Calculated properties

r²SCAN gives WRu4Al3 (space group I4/mmm) an average QTAIM charge of W of 0.90 e, an average QTAIM charge of Ru of -1.76 e and an average QTAIM charge of Al of 2.05 e. r²SCAN gives La3Rh4Ga4 (space group C2/m) an average QTAIM charge of La of 1.55 e, an average QTAIM charge of Rh of -1.04 e and an average QTAIM charge of Ga of -0.12 e.